Simulation summary

At the r2SCAN-D4//ωB97X-D3(BJ) level, the gas-phase electron-impact dissociative ionization RuF(CO)3 + e⁻ → CO⁺ + RuF(CO)2 + 2e⁻ (remark: not checked against measurements) shows a 0 K thermochemical limit for the reaction of 15.00 eV.
At the r2SCAN-D4//ωB97X-D3(BJ) level, the gas-phase dissociative ionization e⁻ + Ir(MeCp)(C2H4) → Ir(C2H4) + MeCp⁺ + 2 e⁻ (remark: not checked against measurements; a ground state's spin is unsure) shows a 0 K thermochemical limit for the reaction of 11.70 eV.
According to r2SCAN+rVV10, W(NtBu)2(NMe2)2 adsorbed on TiN(111), with a full layer of O in the places of the next N (molecular adsorbate, areal density 0.68 nm⁻²) (remark: an idealized termination; a bond of the surface opens) has a Q_Bader(adsorbate), net of 0.27 e and a work function change upon adsorption of -2.00 eV.
According to ωB97X-D3(BJ), the transition state of the gas-phase reaction HfCp2Cl2 + Si(OH)(NH2)3 → Hf(OSi(NH2)3)Cp2Cl + HCl (singlet path; second reactant: a molecular model of a silanol on nitride; surface modeled: silicon nitride) has an absolute value of the imaginary frequency of 79 1/cm and a q_Hirshfeld (first reactant fragment) of -0.06 e.
At the DFT-r2SCAN level, a Ti dopant on a La site in A-lanthanum oxide (global-minimum configuration found for each charge state) (remark: not checked against measurements) shows a relaxation volume of the defect with charge +1, electron chemical potential at the VBM of -1.0 Å³, a relaxation volume ΔV_rel of the +1 charge state, Fermi energy at the conduction band edge of -0.7 Å³, a change in formation energy per unit tensile biaxial strain in the (001) plane for charge state +1 with the Fermi level at the valence band maximum of 197 meV/% and a dE_f/dε (uniaxial stress ∥ [100], tensile ε > 0, q = +1, EF = E_VBM) of 38 meV/%.
At the PBE0-D3(BJ)//ωB97X-D3(BJ) level, the gas-phase dissociative ionization e⁻ + SiCl(OMe)3 → SiCl(OMe)2⁺ + OCH3 + 2 e⁻ (remark: not checked against measurements) shows a 0 K thermochemical limit for the reaction of 11.70 eV.
According to r2SCAN+rVV10, a Si atom (bonded to 3 H and Si; one of 2 alike) of gaseous trisilane (Si3H8) (free gas-phase molecule) has a silicon–hydrogen bond length of 1.48 Å and an interatomic distance between bonded Si atoms of 2.34 Å.
According to HSE06 on r2SCAN geometries, an O atom (bonded to 1 In, 1 Ga and 1 Zn; 3.29 Å from the defect) at an O vacancy (charge +2; the missing O was bonded to 2 In, 1 Ga and 1 Zn; nearest metals In at 2.0 Å, Zn at 2.1 Å, Ga at 2.3 Å, In at 2.8 Å and In at 2.8 Å) in a-InGaZnO4 (cooling rate 3 K/ps) (remark: such values missed their lab check; a learned potential made the glass; includes a lasting rearrangement of the glass) has a ¹⁷O C_Q of 5.75 MHz.
According to PBE0-D3(BJ), gaseous Al(NHMe)3 has an Al-N bond length (central atom to ligand) of 1.773 Å, an IAO partial charge of the central Al atom of 1.25 e and a QTAIM atomic charge q(Al) at the central atom of 2.44 e.
According to HSE06-D3(BJ)//r2SCAN+rVV10 with a CCSD(T) cluster correction, the reaction H(g) + Cl* → HCl(g) (abstraction by a radical) at a surface Si atom on strained Si(001)-2x1:Cl (−3.0% in-plane, negative for compression) (periodic surface cell, 2.22 nm²) (remark: r2SCAN+rVV10 missed its lab check on barriers) has an activation barrier relative to the adsorbed state of 0.53 eV, a saddle-point energy relative to the separated reactants of 0.51 eV, an Eb,rev referenced to the adsorbed products of 1.08 eV and an overall activation energy, largest rise from any state to a later one, with desorption included of 0.53 eV.
According to DFT-PBEsol, a single Ti adatom on α-cristobalite SiO2(101) with 4.9 F per nm² (without surface reaction) (remark: the same calculation in r2SCAN+rVV10 missed its lab check; rests on an intact structure that is metastable against reacting with the surface) has an Eb = E_slab + E_atom − E_slab+atom of 0.23 eV.
According to ωB97M-V//r2SCAN+rVV10, GaCl3 adsorbed on hydroxylated wurtzite ZnO(0001), with 5.6 bridging OH per nm² (coverage 0.92 per nm², reacted: split into GaCl2 (on O and Zn) and Cl (on Zn), 1 Ga-Cl bond opened) (remark: not checked against measurements; the slab has an unscreened polarization field; counts from the monomer, though the vapour can be largely dimers; other products may be lower) has a reactive adsorption energy from the gas (negative if exothermic) of -4.14 eV.